First-principles data

r²SCAN+rVV10//rev-vdW-DF2 gives OOH adsorbed on Ru(0001) precovered with 1.9 chd per nm² (1.59 nm² cell, chd: 1,3-cyclohexadiene) (remark: the same calculation in rev-vdW-DF2 missed its lab check on clean surfaces; an adsorbed state may be short-lived; a bond is so stretched that an adsorbate may be little more than its pieces; includes a transfer of charge that depends on the cell, and is probably overstated; the clean surface was searched harder than the layer; the clean surface's cell may differ in width) a change in adsorption energy from the clean surface (positive if weaker) of 0.23 eV.